{"formula": "PdTa₂Te₆", "sg": "C2/m", "case": "2D sheet, 1L nanosheet", "xc": "optPBE-vdW", "calculated band-gap energy [eV]": 0.00}
{"formula": "Ge3Sb2Se2Te4", "sg": "Cm", "xc": "rVV10", "remark": "doubtful: it relaxed to a cell whose proportions differ from the given one's by over 8%", "density of states N(E) averaged over approximately E_F ± 0.4 eV [states/eV per atom]": 0.285}
{"formula": "Sc5ZrRu6", "sg": "Immm", "case": "(001) surface, 20.2 Å film", "xc": "GGA-PBEsol", "γ_surf [J m-2]": 2.07}
{"formula": "Mg₇InSn₂", "sg": "I4/mmm", "case": "(100) surface, film 9.6 angstroms in thickness", "xc": "r²SCAN+D3(BJ)", "γ_surf [J m-2]": 0.77}
{"formula": "Cr4AgZnSe8", "sg": "I-4m2", "case": "Bi substituting for Se (next to 1 Ag and 3 Cr), 1 in 16", "xc": "GGA-PBEsol", "density of states N(E) averaged over approximately E_F ± 0.4 eV [states/eV per atom]": 0.353, "near-E_F spin polarization [%]": 41.13, "total spin moment m_s of the cell [μB]": 22.6, "maximum site-projected spin moment [μB]": 2.870}
{"formula": "KBa₂O₆I", "sg": "R3̄", "case": "Fᵢ⁰ defect, supercell of 30 atoms", "xc": "BEEF-vdW", "total spin moment m_s of the cell [μB]": 0.999, "maximum site-projected spin moment [μB]": 0.442}
{"formula": "PdCu₄", "sg": "C2/m", "xc": "GGA-PBEsol", "remark": "doubtful: it relaxed to a cell whose proportions differ from the given one's by over 8%", "compression modulus [GPa]": 176}
{"formula": "Pd₂Sn₄Sb", "sg": "R3̄m", "xc": "r²SCAN", "lattice parameter a [Å]": 4.501, "lattice parameter c [Å]": 28.88}